First-principles data

## HfTi3O8 (Immm), neutral O vacancy (V_O) (site 1 of 3), 36-atom simulation cell, with respect to the elemental phases
rSCAN results
remark: doubtful: it includes the strain energy of another functional's geometry
E_f: 6.35 eV

## TiVSi4 (F222), (110) surface, 6.0 Å thick layer
DFT-PBEsol results
work function Φ: 4.26 eV